Calculated properties

| Formula | Space group | Case | Theory | Volume per atom [A^3/atom] |
|---|---|---|---|---|
| Fe3Co10Pt | P3m1 | biaxially strained by +2% in the (0001) plane | EAM (force field) | 11.7 |
| LaMn4Bi12 | Im-3 | - | PBE | 29.3 |
| Ir3Co7 | P3m1 | +0.5% biaxial strain in the (0001) plane | PBEsol | 11.9 |
| AlGa3N4 | P3m1 | - | GFN1-xTB (tight binding) | 12.8 |
| Cs2AuAsI6 | P4/mmm | P4/mmm ordering, 33% unlike pairs | PBEsol | 37.9 |
| AgAlSSe | Cc | biaxially strained by +1.5% in the (010) plane | PBE | 23.7 |
| LuNiIn2Al2 | Cmcm | - | PBE | 19.6 |
| ScGaN2O8 | P-4 | - | r2SCAN | 12.0 |
| Mg2CdZnTe4 | P3m1 | - | BLYP+D3(BJ) | 32.2 |
| TaWC2 | P3m1 | -3.6% uniaxial strain along [1-100] | PBE | 13.4 |
| CdZnTe2 | P3m1 | biaxially strained by +3% in the (0001) plane | r2SCAN | 32.9 |
| HfZr2TiN4 | Cmmm | - | PET-OMAD-S (machine-learned potential) | 11.1 |